First-principles data

Task: estimate the PBEsol on HSE06 geometries result for a Mo dopant on an Al site in alpha-Al2O3 [R-3c, rhombohedral] (charge +2, spin 1/2, about C1 symmetry, nucleus: Mo with 6 O at 1.81 to 2.02 Å, part of the defect and with the most spin) (remark: transition-metal guests' couplings missed their lab check; the orbital term is left out, and may be large).
Answer: isotropic ⁹⁵Mo hyperfine coupling a 63.8 MHz and axial ⁹⁵Mo hyperfine coupling b (A∥ = a + 2b) 34.5 MHz